When an In atom (with a share of the trapped electrons; neighbours O at 2.10, 2.18 and 2.29 Å; nearest metal Ga at 2.64 Å; 1.36 Å from the defect) at an O vacancy (charge 0; the missing O was bonded to 1 In, 1 Ga and 1 Zn; nearest metals In at 1.4 Å, Ga at 1.6 Å, Zn at 2.3 Å, Zn at 2.8 Å and Zn at 3.0 Å) in a-InGaZnO4 is calculated with r2SCAN ΔSCF (remark: not checked against measurements; a learned potential made the glass), the core-level In 3d binding-energy shift (relative to its element's mean in the defect-free film) is 0.17 eV.